First-principles data

r2SCAN meta-GGA run on Ti63Fe (Fmm2) finished: shear modulus = 51 GPa, Young's modulus = 133 GPa
r²SCAN+U run on LiNbO3-type nickel titanium trioxide finished: shear modulus = 85 GPa, Young's modulus = 223 GPa